- Hf-Ta-Au compound Hf2TaAu (space group P4/mmm, tetragonal), Mo(Ta), 1/8 substitution: DFT (r2SCAN) electronic DOS in a window of about ±0.4 eV centered on the Fermi energy 0.886 states/eV per atom